C18H14O (space group P21)
functional: r2SCAN+rVV10
mean Bader charge (C): 0.00 e
mean Bader charge (H): 0.09 e

Na3Pa2NpN6 (space group C2/m)
functional: DFT-r2SCAN
mean Bader charge (Na): 0.84 e
mean Bader charge (Pa): 2.50 e
mean Bader charge (Np): 2.22 e
mean Bader charge (N): -1.62 e

NiPt3 (space group Pmm2)
functional: DFT-r2SCAN
mean Bader charge (Ni): 0.52 e
mean Bader charge (Pt): -0.17 e

CoPd6Au (space group P4/mmm)
functional: DFT-r2SCAN
mean Bader charge (Co): 0.62 e
mean Bader charge (Pd): -0.07 e
mean Bader charge (Au): -0.18 e

PuNI (space group P4/nmm)
functional: r2SCAN+rVV10
mean Bader charge (Pu): 2.03 e
mean Bader charge (N): -1.43 e
mean Bader charge (I): -0.59 e

Ce2NiS4 (space group P21/m)
functional: DFT-r2SCAN
mean Bader charge (Ce): 1.88 e
mean Bader charge (Ni): 0.43 e
mean Bader charge (S): -1.05 e

Ba2AuUS5 (space group Cmc21)
functional: r2SCAN+rVV10
mean Bader charge (Ba): 1.48 e
mean Bader charge (Au): 0.08 e
mean Bader charge (U): 2.13 e
mean Bader charge (S): -1.03 e

CeCrOSe2 (space group C2/m)
functional: DFT-r2SCAN
mean Bader charge (Ce): 2.00 e
mean Bader charge (Cr): 1.33 e
mean Bader charge (O): -1.31 e
mean Bader charge (Se): -1.01 e